Simulation summary

Within r2SCAN+rVV10, HCl adsorbed on bare ZrN(100) (coverage 0.73 per nm², reacted: split into Cl (on Zr) and H (on Zr), 1 Cl-H bond opened) (remark: the program warned about an electronic state) is found to have a net Bader charge on the adsorbate's original atoms of -1.37 e and a ΔWF on adsorption of 1.16 eV. Within r2SCAN+rVV10, SOCl2 adsorbed on bare cubic TaN(100), distorted (coverage 0.65 per nm², reacted: split into SO (on Ta) and 2 × Cl (on Ta), 2 S-Cl bonds opened) (remark: distant slab atoms move, so it may depend on the cell's size; the thin slab distorts; the surface is metastable, as it has a lower form) is found to have a net Bader charge on the adsorbate's original atoms of -2.32 e and a ΔWF on adsorption of 1.23 eV.